{"formula": "h-BN", "case": "N-site P (P_N)", "xc": "HSE06", "shortest P–B separation, defect charge +1 [angstrom]": 1.82, "phosphorus displacement from the lattice site in the +1 charge state [angstrom]": 0.96, "shortest P–B separation, defect charge 0 [angstrom]": 1.81, "phosphorus displacement from the lattice site in the 0 charge state [angstrom]": 0.93, "shortest P–B separation, defect charge -1 [angstrom]": 1.84, "phosphorus displacement from the lattice site in the -1 charge state [angstrom]": 1.14}